DFT-PBE predicts that Al5PAs4 [I-4] (biaxially strained by -1.5% in the (001) plane) has an atomic volume of 22.7 Å³ per atom.
DFT (r2SCAN) gives Zn4MgO5 [Cm] a lattice parameter along the a axis of 10.69 Å, a unit-cell parameter b of 3.231 Å, a lattice parameter c of 7.893 Å, a mass density of 5.127 g/cm3, a mean distance to the closest neighbouring atom of 1.968 Å and a β (conventional cell) of 119.7 °.
GFN1-xTB (tight binding) predicts that NbSSe [R3m] has a calculated E_gap of 0.00 eV.
DFT (LDA) predicts that CoFe3B2 [Fmm2] (biaxially strained by +0.8% in the (010) plane) has a D(E) averaged from about 0.2 eV below to about 0.2 eV above EF of 0.779 states/eV per atom, a spin polarization near the Fermi level of -1.31 %, a largest single-site spin moment (m_max) of 1.601 Bohr magnetons, a strain energy of 1.767 meV per atom and an avg. in-plane stress (+ = tension) of 4.304 GPa.
PET-MAD-S 1.6 (machine-learned potential) predicts that PbTlI2Br [P4/mmm] has an atomic volume of 46.0 Å³ per atom.
PBE+D3(BJ) gives Sb2SeTe2 [R-3m] (on the lattice of Ga2SeTe2) a mean distance to the closest neighbouring atom of 2.836 Å and a mean bond length between the Sb site and its 6 nearest neighbours of 2.842 Å.
DFT (r2SCAN) predicts that Ti2ZrPb3O9 [Pmm2] has a formation energy of -2.59 eV/atom.
DFT-PBE predicts that Pb2AlNbO6 [P4/mmm] (-1% biaxial strain in the (001) plane) (remark: doubtful) has a mean electronic dielectric constant ε∞ of 7.011.
DFT-PBE predicts that BaSi [Cmcm] has a D(E) averaged from about 0.2 eV below to about 0.2 eV above EF of 0.309 states/eV per atom.
DFT-PBEsol predicts that SrMgF4 [P4/mmm] has a calculated E_gap of 5.51 eV.
DFT-PBEsol gives SnGeSi4O12 [C2] (biaxially strained by -1.6% in the (001) plane) an atomic volume of 13.2 Å³ per atom.
DFT-PBEsol gives Ni8Ge3Si5 [Cm] (under uniaxial strain of -1.6% in the [010] direction) a D(E) averaged from about 0.4 eV below to about 0.4 eV above EF of 0.291 states/eV per atom, a strain energy of 1.144 meV per atom and a longitudinal stress in uniaxial tension (+) or compression (−) of -1.546 GPa.
DFT-PBE predicts that CuAgLa2As4 [P-4m2] (cell parameters taken from La2AgCuSb4) has a D(E) averaged from about 0.2 eV below to about 0.2 eV above EF of 0.458 states/eV per atom.
DFT (r2SCAN) gives WSnO5 [Pmn2_1] (remark: doubtful: it includes the strain energy of another functional's geometry) a formation energy of -1.95 eV/atom.
DFT-PBEsol gives In2PAs [P3m1] (-1% uniaxial strain along [0001]) (remark: without LO-TO splitting) a highest Γ-point phonon frequency of 304 1/cm.
r²SCAN+rVV10 gives wurtzite SnC (initial structure: wurtzite) an energy relative to the P63mc phase of -1.32 meV per atom.
DFT-PBE predicts that chalcopyrite InCuSe2 [I-42d] (under uniaxial strain of +1% in the [001] direction) has a strain energy of 0.185 meV per atom.
PET-MAD-S 1.6 (machine-learned potential) predicts that InGa3Sb4 [P3m1] has a GH of 26.98 GPa, a Young's modulus E in the Hill approximation of 67.77 GPa, an elastic modulus C11 of 85.25 GPa, an elastic modulus C12 of 29.80 GPa, an elastic modulus C13 of 21.39 GPa and an elastic modulus C33 of 100.8 GPa.
DFT-PBEsol gives tetragonal TiPbO3 [P4mm] (biaxially strained by -0.8% in the (001) plane) a lattice parameter along the a axis of 3.844 Å, a lattice parameter c of 4.307 Å, a mass density of 7.908 g/cm3, a mean distance to the closest neighbouring atom of 1.990 Å, a shortest Ti nearest-neighbour distance of 1.766 Å and a longest Ti bond length in the first coordination shell of 1.962 Å. As measured, unstrained TiPbO3 (P4mm) has a density of 7.96 g/cm³. As measured, unstrained TiPbO3 (macedonite, tetragonal, P4mm) has a = 3.889 Å.
DFT-PBE predicts that Al2PtCo [Fm-3m] (cell parameters taken from CoNiAl2) has a calculated E_gap of 0.00 eV.
DFT-PBEsol gives beta-MoGe2 [I4/mmm] (remark: without LO-TO splitting) a highest Γ-point phonon frequency of 268 1/cm.
DFT-PBEsol gives SnSi7C8 [P3m1] (under uniaxial strain of -1% in the [0001] direction) an atomic volume of 10.9 Å³ per atom.
rSCAN gives Ba3Zr2SnO9 [P-3m1] an atomic volume of 14.5 Å³ per atom.
DFT-PBE predicts that diamond cubic Si [Fd-3m] has a GH of 62.67 GPa, a Young's modulus E in the Hill approximation of 152.2 GPa, an elastic modulus C11 of 153.2 GPa, an elastic modulus C12 of 56.80 GPa and an elastic modulus C44 of 74.73 GPa. In the lab, it shows a shear modulus of 66.5 GPa, a Young's modulus of 161 GPa (polycrystal, polysilicon), a C11 of 165.7 GPa (single crystal, 298 K, adiabatic), a C12 of 64 GPa (cubic, single crystal, 298 K) and a C44 of 80 GPa (cubic, single crystal, 298 K, adiabatic).